* V₃AuN [Pm3̄m, No. 221]: DFT-r2SCAN calculated energy gap including spin-orbit interaction 0.00 eV
* Y₂NiTe [R3m, No. 160]: DFT-HSE06 calculated energy gap including spin-orbit interaction 0.00 eV
* HfIr₆Al₅ [Immm, No. 71]: DFT-r2SCAN calculated energy gap including spin-orbit interaction 0.00 eV
* RuAuZn₂ [P4/mmm, No. 123]: DFT-r2SCAN calculated energy gap including spin-orbit interaction 0.00 eV
* GaBi (gallium bismuthide) [C2/m, No. 12]: DFT-HSE06 calculated energy gap including spin-orbit interaction 0.00 eV
* AgAu5Zn6 [Immm]: DFT-r2SCAN calculated energy gap including spin-orbit interaction 0.00 eV
* Ba2AuZnGe2 [P-6m2]: DFT-r2SCAN calculated energy gap including spin-orbit interaction 0.00 eV
* Cu2GeTe3 [Imm2]: DFT-HSE06 calculated energy gap including spin-orbit interaction 0.00 eV
* Ca₂Ir₂ZnIn₃ [Cm, No. 8]: DFT-r2SCAN calculated energy gap including spin-orbit interaction 0.00 eV
* La₃ScAu₂ [Ibam, No. 72]: DFT-r2SCAN calculated energy gap including spin-orbit interaction 0.00 eV
* YBi2SbO8 [Cmmm]: DFT-HSE06 calculated energy gap including spin-orbit interaction 0.00 eV
* Sc2NiSn6 [Cmmm]: DFT-r2SCAN calculated energy gap including spin-orbit interaction 0.00 eV
* PrBi (praseodymium bismuthide) [P4/mmm, No. 123]: r2SCAN+rVV10 (remark: 4f levels left out) calculated energy gap including spin-orbit interaction 0.00 eV
* BiIrS₂ [R3̄m, No. 166]: DFT-HSE06 calculated energy gap including spin-orbit interaction 0.00 eV
* NiPd₂Te₆ [P3̄1m, No. 162]: DFT-HSE06 calculated energy gap including spin-orbit interaction 0.00 eV
* Ba4BiScTi4O15 [Cmmm]: DFT-HSE06 calculated energy gap including spin-orbit interaction 2.73 eV